Calculated properties

Compound; Symmetry; System; Functional; Result
rocksalt HfN; -; (001) plane strained biaxially by +1%; LDA; "electronic DOS in a window of about ±0.2 eV centered on the Fermi energy 0.298 states/eV per atom; mean Fermi speed 10.99 10⁵ m/s; ΔE vs. the undeformed cell 5.051 meV per atom; mean biaxial stress (tension positive) 7.253 GPa"
WMoN2; No. 164; uniaxial [0001] strain of +1.5%; revPBE; "electronic DOS in a window of about ±0.2 eV centered on the Fermi energy 0.467 states/eV per atom; mean Fermi speed 7.103 10⁵ m/s"
Ag3Cu3Sn2; No. 25; P = 5 GPa; PW91; electronic DOS in a window of about ±0.2 eV centered on the Fermi energy 0.263 states/eV per atom
Zn3Cd3Sb4; P-42m; at 6 GPa; PBE; electronic DOS in a window of about ±0.2 eV centered on the Fermi energy 0.226 states/eV per atom